Crystal, Symmetry, Case, Functional, Result
tetragonal InPdZrLi, "P4/nmm, no. 129", at the lattice parameters of LiZrNiIn, PBEsol+DMFT, maximum long-time d-shell magnetic moment in the paramagnetic phase 0.013 Bohr magnetons; largest unscreened (instantaneous) d-shell local moment 0.826 Bohr magnetons; effective mass enhancement 1.010
tetragonal MgNi₈, "I4/mmm, no. 139", -, PBEsol+DMFT, maximum long-time d-shell magnetic moment in the paramagnetic phase 0.280 Bohr magnetons; largest unscreened (instantaneous) d-shell local moment 1.019 Bohr magnetons; effective mass enhancement 2.203
hexagonal VTiAs, "P6̄2m, no. 189", -, PBEsol+DMFT, maximum long-time d-shell magnetic moment in the paramagnetic phase 0.795 Bohr magnetons; largest unscreened (instantaneous) d-shell local moment 2.053 Bohr magnetons; effective mass enhancement 1.630
tetragonal Fe₄PdCo₂, "I4mm, no. 107", -, PBEsol+DMFT, maximum long-time d-shell magnetic moment in the paramagnetic phase 2.354 Bohr magnetons; largest unscreened (instantaneous) d-shell local moment 2.655 Bohr magnetons
Pt3NiS8, R-3m, "+2.4% biaxial strain in the (10-10) plane, other dimensions held", PBEsol+DMFT, maximum long-time d-shell magnetic moment in the paramagnetic phase 0.000 Bohr magnetons; largest unscreened (instantaneous) d-shell local moment 1.109 Bohr magnetons
orthorhombic NiFe₇, "Pmmm, no. 47", -, PBEsol+DMFT, maximum long-time d-shell magnetic moment in the paramagnetic phase 2.202 Bohr magnetons; largest unscreened (instantaneous) d-shell local moment 2.561 Bohr magnetons
MnBO3, R-3c, on the lattice of YbBO3, PBEsol+DMFT, maximum long-time d-shell magnetic moment in the paramagnetic phase 4.051 Bohr magnetons; largest unscreened (instantaneous) d-shell local moment 4.118 Bohr magnetons
monoclinic Mn₂GeCl₆, "C2/m, no. 12", -, PBEsol+DMFT, maximum long-time d-shell magnetic moment in the paramagnetic phase 4.870 Bohr magnetons; largest unscreened (instantaneous) d-shell local moment 4.883 Bohr magnetons
FeNiSe4, P21/c, -, PBEsol+DMFT, maximum long-time d-shell magnetic moment in the paramagnetic phase 0.334 Bohr magnetons; largest unscreened (instantaneous) d-shell local moment 1.613 Bohr magnetons; effective mass enhancement 1.510
tetragonal InCoMn₂N, "P4/mmm, no. 123", biaxially strained by -1% in the (001) plane, PBEsol+DMFT, maximum long-time d-shell magnetic moment in the paramagnetic phase 2.011 Bohr magnetons; largest unscreened (instantaneous) d-shell local moment 2.666 Bohr magnetons
rhombohedral Mn₃TaHf₂, "R3̄m, no. 166", -, PBEsol+DMFT, maximum long-time d-shell magnetic moment in the paramagnetic phase 1.011 Bohr magnetons; largest unscreened (instantaneous) d-shell local moment 2.292 Bohr magnetons; effective mass enhancement 2.095
tetragonal Ti₂MgHfSb₂, "I4mm, no. 107", -, PBEsol+DMFT, maximum long-time d-shell magnetic moment in the paramagnetic phase 0.341 Bohr magnetons; largest unscreened (instantaneous) d-shell local moment 1.705 Bohr magnetons; effective mass enhancement 1.252
Fe2Te3, R-3, -, PBEsol+DMFT, maximum long-time d-shell magnetic moment in the paramagnetic phase 1.284 Bohr magnetons; largest unscreened (instantaneous) d-shell local moment 2.063 Bohr magnetons; effective mass enhancement 2.017
hexagonal Ga₂Fe₂S₅, "P6₃/mmc, no. 194", -, PBEsol+DMFT, maximum long-time d-shell magnetic moment in the paramagnetic phase 0.708 Bohr magnetons; largest unscreened (instantaneous) d-shell local moment 1.720 Bohr magnetons; effective mass enhancement 1.880
MnFe8Co3Pt4, P4mm, -, PBEsol+DMFT, maximum long-time d-shell magnetic moment in the paramagnetic phase 2.603 Bohr magnetons; largest unscreened (instantaneous) d-shell local moment 2.831 Bohr magnetons
monoclinic MoCrCaO₆, "Cm, no. 8", -, PBEsol+DMFT, maximum long-time d-shell magnetic moment in the paramagnetic phase 1.833 Bohr magnetons; largest unscreened (instantaneous) d-shell local moment 2.258 Bohr magnetons